Simulation summary

Q: What does PBE give for Co2TaGe2 (Pbcm)?
A: The maximum atom-resolved spin moment is 0.000 μ_B.